DFT results

reaction AlH3(N(CH3)3)* → AlH3* + N(CH3)3* on Al/Cu-terminated η2-CuAl(001) (axes b < c < a); harmonic transition-state theory on rev-vdW-DF2 (remark: this method missed its lab check on barriers; the saddle has no imaginary mode on a rigid slab); log10 kf(200 °C) in s⁻¹ 0.2; log10 kf(300 °C) in s⁻¹ 2.5; log10 kf(400 °C) in s⁻¹ 4.2; log₁₀(k_−1/s⁻¹), reverse step, per site with θ = 1 for each reacting adsorbate, T = 300 °C 2.9; log10 of the reaction probability per incident gas molecule at 300 °C 0.0
Si-H oxidation in SiH2(SiH3)-H by H2O2 with HCl in water (Si cluster model), 3 further explicit waters, etchant at 1 mol/L, its parts already together, one-step oxidation; ωB97M-V/SMD//B3LYP-D4 (remark: this method missed its lab check); Gibbs energy change ΔG for forming the prereaction complex from the separated reactants at 25 °C 29.5 kJ mol⁻¹; G_rel of the product complex (25 °C, reference: infinitely separated reactants) -402.1 kJ mol⁻¹
aqueous conversion of [Zr(C6H5O)(OH)(H2O)6]²⁺ (dodecahedral, singlet, ligand bound by 1 phenolic O) to [Zr(C6H5O)(OH)(H2O)5]²⁺ (pentagonal bipyramidal, singlet, ligand bound by 1 phenolic O), balanced by liquid water; ligand, in any protonation state: phenolate; r²SCAN-D4/SMD//B3LYP-D4 with no outer waters (remark: not checked against measurements); Gibbs energy change under standard-state conditions at 25 °C 10.8 kJ mol⁻¹
a-InGaZnO (In:Ga:Zn = 2:3:1), O atom (bonded to 1 In, 1 Ga and 1 Zn; 3.92 Å from the defect) at an O vacancy (charge 0; the missing O was bonded to 2 In and 1 Ga; nearest metals Ga at 1.5 Å, In at 2.4 Å, In at 2.5 Å, Zn at 2.9 Å and Ga at 2.9 Å); r2SCAN meta-GGA (remark: not checked against measurements; a learned potential made the glass; with the core hole its sign may differ); initial-state oxygen 1s core-electron binding energy minus its mean value in the film without defects -0.81 eV; initial-state O 1s core-level binding energy shift relative to the same atom in the defect-free structure 0.17 eV
exchange reaction WO(CH3)3Cl(g) + Al(CH3)3(g) → WO(CH3)4(g) + Al(CH3)2Cl(g); ωB97M-V//ωB97X-D3(BJ) (remark: not checked against measurements); heat of reaction ΔH at 298 K -10.2 kJ mol⁻¹; reaction free energy ΔG at 100 °C and 1 bar -13.0 kJ mol⁻¹; reaction free energy ΔG at 200 °C and 1 bar -13.7 kJ mol⁻¹; reaction free energy ΔG at 300 °C and 1 bar -14.4 kJ mol⁻¹; reaction free energy ΔG at 400 °C and 1 bar -15.1 kJ mol⁻¹
bare cubic TaN(100), distorted, I atom (in I2Si; bonded to Si, and to Ta of the surface; one of 2 alike) of reacted SiI4 (split into I2Si (on Ta) and 2 × I (on Ta)), coverage 0.65 per nm²; r²SCAN+rVV10 (remark: the thin slab distorts; the surface is metastable, as it has a lower form; other products may be lower); I-Si bond distance 2.85 angstrom; I–Ta(surf) bond length 2.85 angstrom; vertical distance above the highest heavy atom of the adsorbate-free surface 2.3 angstrom
bcc Mo Σ9 (114)[1-10] symmetric tilt grain boundary, Ta diffusion; DFT (PBEsol) (remark: the same calculation in r2SCAN missed its lab check); migration energy of the Ta–vacancy pair on Mo sites along [1-10] 2.05 eV; migration energy of the Ta–vacancy pair on Mo sites along [22-1] 2.11 eV; tantalum interstitial or interstitialcy migration barrier in the [22-1] direction 2.09 eV
bare tetragonal SrTiO3(001), TiO2-ended, ordered monolayer of the phosphonic acid C18H39O3P (R-PO(OH)2 → RPO3H* + H*, R = octadecyl, H* on a surface anion), 2.2 molecules per nm², 2 per cell; BEEF-vdW on rev-vdW-DF2 geometries (remark: not checked against measurements); per-molecule reaction energy ΔEr (from the uncoated surface and gaseous reactant, ΔEr < 0 favorable) -3.79 eV
amorphous Ga-Zn oxide (Ga:Zn = 1:1), O atom (of a hydroxyl; neighbours Ga at 1.85 Å (which has 4 O), Zn at 1.97 Å (4 O); H at 0.971 Å; 0.97 Å from the defect) at interstitial H (charge +1; as a hydroxyl; nearest metals Ga at 2.4 Å, Zn at 2.6 Å, Ga at 2.7 Å, Zn at 2.9 Å and Ga at 3.1 Å), 1 eV broadening, energy scale calibrated to ZnO's measured peak; r²SCAN with half a core hole (remark: such values missed their lab check; a learned potential made the glass); leading-edge position of the O K-edge XAS at σ_abs = 0.25 Mb 534.40 eV; centroid energy of the O K-edge absorption spectrum between 528 and 548 eV 540.25 eV; O K-edge XAS peak position (only peak) 539.3 eV
adsorbate-free α-quartz SiO2(0001) closed by ≡Si-O-Si≡ bridges, band of the antisymmetric deformation of CH3 bonded to N (4 modes per cell) at the reacting site after the step SiMe3(NMe2) → SiMe3* + NMe2*, 1.4 nm² cell; DFT (PBEsol) (remark: not checked against measurements; the product may have lower forms; rough, from few k-points); sum of the two in-plane components of the infrared intensity per cell 46 km/mol
amorphous Ga2O3, O atom (bonded to 3 Ga; 3.84 Å from the defect) at an O vacancy holding one H (charge +1; as H on metal; the missing O was bonded to 3 Ga; nearest metals Ga at 1.7 Å, Ga at 1.9 Å, Ga at 2.3 Å, Ga at 3.0 Å and Ga at 3.7 Å); HSE06 on r²SCAN geometries (remark: such values missed their lab check; a learned potential made the glass); ¹⁷O quadrupolar coupling constant C_Q 5.90 MHz
clean wurtzite ZnO(10-10) slab, ordered monolayer of the carboxylic acid C11H5F17O2 (R-COOH → RCOO* + H*, R = 1H,1H,2H,2H-perfluorodecyl, H* on a surface anion), 2.39 molecules per nm², 2 per cell; rev-vdW-DF2; total number of gauche linkages in the tails 2 per cell; average number of bonds between adsorbate and surface, Nb 2 per molecule; mean d(O_mol–Zn_surf) 2.02 angstrom